Mo(110), with half a layer of O in threefold hollows (2×1), reacted acetylacetone (enol) (split into C5H7O2 (on Mo) and H (on Mo)), coverage 0.89 per nm² by r2SCAN on r2SCAN+rVV10 geometries (remark: other products may be lower) → Φ (with adsorbate) 3.80 eV
Rh(111) (clean surface), intact adsorbed O2, coverage = 1.01/nm2 by r2SCAN on r2SCAN+rVV10 geometries → Φ (with adsorbate) 5.48 eV
clean NiSi(010) surface (indexed in Pnma with b as the shortest axis), reacted EtCOOH (split into C3H5O (on Ni and Si) and OH (on Si)), coverage = 0.89/nm2 by r2SCAN on r2SCAN+rVV10 geometries (remark: the thin slab distorts; the surface is metastable, as it has a lower form; other products may be lower) → Φ (with adsorbate) 4.68 eV
Ir(111) (clean surface), adsorbed product of the step AlCl3 → AlCl2* + Cl*, coverage = 0.98/nm2 by r2SCAN on r2SCAN+rVV10 geometries (remark: the product may have lower forms) → Φ (with adsorbate) 5.71 eV
Ru(0001) (clean surface), reacted Br2 (split into 2 × Br (on Ru)), coverage = 0.99/nm2 by r2SCAN on r2SCAN+rVV10 geometries (remark: other products may be lower) → Φ (with adsorbate) 4.79 eV
Si-terminated bare CoSi₂(111) surface (outermost trilayer Si-Co-Si), intact adsorbed HI, coverage = 0.91/nm2 by r2SCAN on r2SCAN+rVV10 geometries (remark: at best metastable, as a reacted form is lower) → Φ (with adsorbate) 4.63 eV
TiN(111) with a mixed O/OH termination (O:OH = 2:1) filling all sites of the next N layer, intact adsorbed NMe3, coverage = 1.08/nm2 by r2SCAN on r2SCAN+rVV10 geometries (remark: an idealized termination) → Φ (with adsorbate) 2.08 eV
W(110) (clean surface), intact adsorbed 1,3-dimethylimidazol-2-ylidene, coverage = 0.88/nm2 by r2SCAN on r2SCAN+rVV10 geometries → Φ (with adsorbate) 3.62 eV
Co(0001) (clean surface), reacted HCl (split into Cl (on Co) and H (on Co)), coverage = 1.19/nm2 by r2SCAN on r2SCAN+rVV10 geometries (remark: other products may be lower) → Φ (with adsorbate) 4.98 eV
Cu(100) (clean surface), reacted O3 (split into O (on Cu) and O2 (on Cu)), coverage = 0.99/nm2 by r2SCAN on r2SCAN+rVV10 geometries (remark: other products may be lower) → Φ (with adsorbate) 5.15 eV
bare C54-TiSi2(001), intact adsorbed SiH2I2, coverage 0.64 per nm² by r2SCAN on r2SCAN+rVV10 geometries (remark: the thin slab distorts; the surface is metastable, as it has a lower form; at best metastable, as a reacted form is lower) → Φ (with adsorbate) 3.40 eV
clean RuAl(110) slab, intact adsorbed SiH3, coverage = 1.00/nm2 by r2SCAN on r2SCAN+rVV10 geometries (remark: partly dissociated, with a bond stretched by over 18%; at best metastable, as a reacted form is lower) → Φ (with adsorbate) 4.88 eV